Computed values

crystal  symmetry  method  result
MgLaPd4In2  R-3m  PET-OMAD-S (machine-learned potential)  isotropic shear modulus μ (Hill approximation) 22.88 GPa; VRH-averaged elastic modulus E 63.40 GPa; stiffness matrix element C11 146.2 GPa; stiffness matrix element C12 92.90 GPa; stiffness matrix element C13 70.67 GPa; stiffness matrix element C33 99.94 GPa
Pd₇ZrAs₂  I4/mmm, no. 139  PET-OMat-S (machine-learned potential)  isotropic shear modulus μ (Hill approximation) 37.97 GPa; VRH-averaged elastic modulus E 104.3 GPa; stiffness matrix element C11 179.2 GPa; stiffness matrix element C12 112.4 GPa; stiffness matrix element C13 124.8 GPa; stiffness matrix element C33 161.6 GPa
TaAt₄  C2/m, no. 12  PET-MAD-S 1.6+D3(BJ) (machine-learned potential)  isotropic shear modulus μ (Hill approximation) 6.35 GPa; VRH-averaged elastic modulus E 16.35 GPa; Hill-averaged Poisson ratio 0.288
AlGaMgSe₂TeS  P1, no. 1  PBEsol  isotropic shear modulus μ (Hill approximation) 17.96 GPa; VRH-averaged elastic modulus E 45.93 GPa; largest normal-mode wavenumber at the simulation cell's Brillouin-zone center 405.5 cm-1; mixing energy relative to MgGaAlSe₂Te₂ and MgGaAlSe₂S₂ in the C2 structure 7.889 meV atom⁻¹; Hill-averaged Poisson ratio 0.279; v_L (polycrystal) 3.812 km/s
TlRb₂Br₃  Immm, no. 71  MACE-MPA-0 (machine-learned potential)  isotropic shear modulus μ (Hill approximation) 6.22 GPa; VRH-averaged elastic modulus E 16.05 GPa; Hill-averaged Poisson ratio 0.291; v_L (polycrystal) 2.270 km/s; v_t (polycrystal) 1.232 km/s; elastic Debye temperature θ_D 118.2 K
MgCaO2  Pmmn  rigid-ion Morse (force field)  isotropic shear modulus μ (Hill approximation) 72.68 GPa; VRH-averaged elastic modulus E 185.2 GPa; Hill-averaged Poisson ratio 0.274; v_L (polycrystal) 8.242 km/s; v_t (polycrystal) 4.599 km/s; elastic Debye temperature θ_D 672.6 K
In₄Fe₃  C2/m, no. 12  PET-OMat-S (machine-learned potential)  isotropic shear modulus μ (Hill approximation) 38.17 GPa; VRH-averaged elastic modulus E 98.33 GPa; largest normal-mode wavenumber at the simulation cell's Brillouin-zone center 232.9 cm-1; Hill-averaged Poisson ratio 0.288; v_L (polycrystal) 3.956 km/s; v_t (polycrystal) 2.158 km/s
Cd₅Pd₄  I4/mmm, no. 139  MACE-MPA-0 (machine-learned potential)  isotropic shear modulus μ (Hill approximation) 27.48 GPa; VRH-averaged elastic modulus E 74.57 GPa; stiffness matrix element C11 110.6 GPa; stiffness matrix element C12 62.94 GPa; stiffness matrix element C13 82.48 GPa; stiffness matrix element C33 110.4 GPa
Ni₃Cu₂Ag₄  Cm, no. 8  EAM (force field)  isotropic shear modulus μ (Hill approximation) 27.08 GPa; VRH-averaged elastic modulus E 75.15 GPa; largest normal-mode wavenumber at the simulation cell's Brillouin-zone center 261.3 cm-1; mixing energy relative to Ag₄Cu₅ and Ag₄Ni₅ in the C2/m structure 18.18 meV atom⁻¹; Hill-averaged Poisson ratio 0.388; v_L (polycrystal) 3.959 km/s
PdAgO2  P2/m  r2SCAN  isotropic shear modulus μ (Hill approximation) 35.11 GPa; VRH-averaged elastic modulus E 96.95 GPa; Hill-averaged Poisson ratio 0.381; v_L (polycrystal) 4.854 km/s; v_t (polycrystal) 2.131 km/s; elastic Debye temperature θ_D 302.9 K
Zn₄HgS₄Se  Imm2, no. 44  PET-OMat-S (machine-learned potential)  isotropic shear modulus μ (Hill approximation) 27.70 GPa; VRH-averaged elastic modulus E 72.24 GPa; Hill-averaged Poisson ratio 0.304; v_L (polycrystal) 4.422 km/s; v_t (polycrystal) 2.347 km/s; elastic Debye temperature θ_D 278.3 K
Cd2Zn4SSe5  Cm  PET-OMat-S (machine-learned potential)  isotropic shear modulus μ (Hill approximation) 22.75 GPa; VRH-averaged elastic modulus E 59.63 GPa; largest normal-mode wavenumber at the simulation cell's Brillouin-zone center 283.1 cm-1; Hill-averaged Poisson ratio 0.310; v_L (polycrystal) 4.050 km/s; v_t (polycrystal) 2.123 km/s
FePdPt3  P-1  EAM (force field)  isotropic shear modulus μ (Hill approximation) 70.96 GPa; VRH-averaged elastic modulus E 195.7 GPa; largest normal-mode wavenumber at the simulation cell's Brillouin-zone center 224.6 cm-1; Hill-averaged Poisson ratio 0.379; v_L (polycrystal) 4.537 km/s; v_t (polycrystal) 2.002 km/s
La4Zn4Si3Ge  Imm2  PET-OMAD-S (machine-learned potential)  isotropic shear modulus μ (Hill approximation) 48.39 GPa; VRH-averaged elastic modulus E 119.8 GPa; largest normal-mode wavenumber at the simulation cell's Brillouin-zone center 335.2 cm-1; mixing energy relative to LaZnSi and LaZnGe in the P63/mmc structure -1.200 meV atom⁻¹; Hill-averaged Poisson ratio 0.237; v_L (polycrystal) 4.767 km/s
MgAg8In2  C2/m  PET-OMat-S (machine-learned potential)  isotropic shear modulus μ (Hill approximation) 19.08 GPa; VRH-averaged elastic modulus E 52.65 GPa; Hill-averaged Poisson ratio 0.380; v_L (polycrystal) 3.313 km/s; v_t (polycrystal) 1.460 km/s; elastic Debye temperature θ_D 184.4 K
Ni₂Ba₃O₆  I4/mmm, no. 139  MACE-MPA-0 (machine-learned potential)  isotropic shear modulus μ (Hill approximation) 42.69 GPa; VRH-averaged elastic modulus E 109.9 GPa; stiffness matrix element C11 129.7 GPa; stiffness matrix element C12 70.37 GPa; stiffness matrix element C13 54.22 GPa; stiffness matrix element C33 158.8 GPa
TlCsO₂  C2/m, no. 12  r2SCAN  isotropic shear modulus μ (Hill approximation) 22.84 GPa; VRH-averaged elastic modulus E 62.56 GPa; stiffness matrix element C11 118.8 GPa; stiffness matrix element C12 87.25 GPa; stiffness matrix element C13 42.88 GPa; stiffness matrix element C33 138.3 GPa
Ni₂CoRu  P-6m2, no. 187  MACE-MPA-0 (machine-learned potential)  isotropic shear modulus μ (Hill approximation) 109.7 GPa; VRH-averaged elastic modulus E 282.5 GPa; stiffness matrix element C11 388.8 GPa; stiffness matrix element C12 184.9 GPa; stiffness matrix element C13 107.1 GPa; stiffness matrix element C33 425.6 GPa
Sc4Hf3TiIr6  Cm  PET-MAD-S 1.6 (machine-learned potential)  isotropic shear modulus μ (Hill approximation) 61.20 GPa; VRH-averaged elastic modulus E 161.4 GPa; largest normal-mode wavenumber at the simulation cell's Brillouin-zone center 284.7 cm-1; mixing energy relative to Sc₂Hf₂Ir₃ and Sc₂Ti₂Ir₃ in the R-3m structure 5.937 meV atom⁻¹; Hill-averaged Poisson ratio 0.318; v_L (polycrystal) 4.340 km/s
WVTaSi₆  Fmm2, no. 42  PET-OMAD-S (machine-learned potential)  isotropic shear modulus μ (Hill approximation) 136.8 GPa; VRH-averaged elastic modulus E 330.1 GPa; Hill-averaged Poisson ratio 0.206; v_L (polycrystal) 6.798 km/s; v_t (polycrystal) 4.136 km/s; elastic Debye temperature θ_D 571.6 K
SnS₂  Fd-3m, no. 227  PBEsol  isotropic shear modulus μ (Hill approximation) 27.07 GPa; VRH-averaged elastic modulus E 66.62 GPa; stiffness matrix element C11 66.16 GPa; stiffness matrix element C12 28.66 GPa; stiffness matrix element C44 34.63 GPa; Hill-averaged Poisson ratio 0.230
NiPdCo  C2/m, no. 12  PET-OMat-S (machine-learned potential)  isotropic shear modulus μ (Hill approximation) 77.16 GPa; VRH-averaged elastic modulus E 202.2 GPa; Hill-averaged Poisson ratio 0.310; v_L (polycrystal) 5.306 km/s; v_t (polycrystal) 2.784 km/s; elastic Debye temperature θ_D 399.9 K
PdLa₂As  Cmcm, no. 63  MACE-MPA-0 (machine-learned potential)  isotropic shear modulus μ (Hill approximation) 25.37 GPa; VRH-averaged elastic modulus E 66.33 GPa; Hill-averaged Poisson ratio 0.307; v_L (polycrystal) 3.671 km/s; v_t (polycrystal) 1.936 km/s; elastic Debye temperature θ_D 211.8 K
Mg3RuPd2Sn3  P-62m  PET-MAD-S 1.6 (machine-learned potential)  isotropic shear modulus μ (Hill approximation) 42.28 GPa; VRH-averaged elastic modulus E 109.5 GPa; stiffness matrix element C11 158.2 GPa; stiffness matrix element C12 79.83 GPa; stiffness matrix element C13 55.29 GPa; stiffness matrix element C33 117.7 GPa
CaSrZnBi2  Cmc21  PET-OMat-S+D3(BJ) (machine-learned potential)  isotropic shear modulus μ (Hill approximation) 18.14 GPa; VRH-averaged elastic modulus E 46.20 GPa; largest normal-mode wavenumber at the simulation cell's Brillouin-zone center 173.3 cm-1; Hill-averaged Poisson ratio 0.273; v_L (polycrystal) 2.996 km/s; v_t (polycrystal) 1.673 km/s
Zr4CuAu3AlGa3  R3m  PBEsol  isotropic shear modulus μ (Hill approximation) 54.83 GPa; VRH-averaged elastic modulus E 143.8 GPa; largest normal-mode wavenumber at the simulation cell's Brillouin-zone center 298.8 cm-1; mixing energy relative to Zr₄Au₄AlGa₃ and Zr₄Cu₄AlGa₃ in the P-43m structure 9.663 meV atom⁻¹; Hill-averaged Poisson ratio 0.312; v_L (polycrystal) 4.741 km/s
HfMgN₂  R-3m, no. 166  PBEsol  isotropic shear modulus μ (Hill approximation) 142.4 GPa; VRH-averaged elastic modulus E 344.4 GPa; stiffness matrix element C11 465.4 GPa; stiffness matrix element C12 100.3 GPa; stiffness matrix element C13 71.94 GPa; stiffness matrix element C33 371.8 GPa
Ni₅Pd₄  I4/mmm, no. 139  PET-OMat-S (machine-learned potential)  isotropic shear modulus μ (Hill approximation) 68.02 GPa; VRH-averaged elastic modulus E 181.1 GPa; stiffness matrix element C11 291.5 GPa; stiffness matrix element C12 95.34 GPa; stiffness matrix element C13 150.2 GPa; stiffness matrix element C33 237.2 GPa
Be2Zn2CdSSe4  Imm2  PET-OMat-S (machine-learned potential)  isotropic shear modulus μ (Hill approximation) 31.17 GPa; VRH-averaged elastic modulus E 79.73 GPa; largest normal-mode wavenumber at the simulation cell's Brillouin-zone center 506.2 cm-1; mixing energy relative to Be₂Cd₃SSe₄ and Be₂Zn₃SSe₄ in the Imm2 structure 6.761 meV atom⁻¹; Hill-averaged Poisson ratio 0.279; v_L (polycrystal) 4.634 km/s
Al₁₀Ga₂AsP₇Sb₄  Cm, no. 8  PET-MAD-S 1.6 (machine-learned potential)  isotropic shear modulus μ (Hill approximation) 37.38 GPa; VRH-averaged elastic modulus E 94.62 GPa; largest normal-mode wavenumber at the simulation cell's Brillouin-zone center 447.6 cm-1; mixing energy relative to GaAl₅As₄Sb₂ and GaAl₅P₄Sb₂ in the P3m1 structure 3.600 meV atom⁻¹; Hill-averaged Poisson ratio 0.266; empirical Vickers hardness estimate 5.644 GPa
In₂CoSc₃  P4/mmm, no. 123  MACE-MPA-0 (machine-learned potential)  isotropic shear modulus μ (Hill approximation) 37.63 GPa; VRH-averaged elastic modulus E 96.75 GPa; stiffness matrix element C11 128.2 GPa; stiffness matrix element C12 32.98 GPa; stiffness matrix element C13 64.96 GPa; stiffness matrix element C33 94.69 GPa
Ba2Ru2AsPF2  Imma  PET-MAD-S 1.6 (machine-learned potential)  isotropic shear modulus μ (Hill approximation) 39.20 GPa; VRH-averaged elastic modulus E 99.15 GPa; largest normal-mode wavenumber at the simulation cell's Brillouin-zone center 371.3 cm-1; mixing energy relative to BaRuPF and BaRuAsF in the P4/nmm structure -3.766 meV atom⁻¹; Hill-averaged Poisson ratio 0.265; v_L (polycrystal) 4.374 km/s